Simulation summary

With r2SCAN, we obtain for CaCuIn$_{2}$ (Cmcm, no. 63) (r2SCAN-optimized geometry with lattice parameters a < c < b) a specific Sharvin conductance, (001) plane of 0.356 ×10¹⁵ S/m², a specific Sharvin conductance, (100) plane of 0.420 ×10¹⁵ S/m², a specific Sharvin conductance, (010) plane of 0.331 ×10¹⁵ S/m², a specific Sharvin conductance, (110) plane of 0.420 ×10¹⁵ S/m², a specific Sharvin conductance, (101) plane of 0.413 ×10¹⁵ S/m² and a specific Sharvin conductance, (011) plane of 0.367 ×10¹⁵ S/m².